N2O* → NO* + N* on Ru(0001) with 1.9 chd per nm², 1.59 nm² cell, chd: 1,3-cyclohexadiene by r2SCAN+rVV10//rev-vdW-DF2 (remark: the same calculation in rev-vdW-DF2 missed its lab check on clean surfaces' barriers; the clean surface's value is doubtful; the clean surface's cell may differ in width) => change in transition-state energy from the clean surface, with both energies relative to the gas -0.17 eV
reaction Mo(PhMe)2* → Mo(cyclo[C(CH2)CHCHCHCHCH])(PhMe)* + H* on Mo(110) precovered with 9.1 O per nm², 1.75 nm² cell by rev-vdW-DF2 (remark: this method missed its lab check on clean surfaces' barriers; the barrier may be too high, as the path starts above the reactants' lowest state; the layer rearranges into a higher form than its reference, and a lower one may exist; it binds differently on the clean surface; the clean surface's cell may differ in width) => change in transition-state energy from the clean surface, with both energies relative to the gas 1.16 eV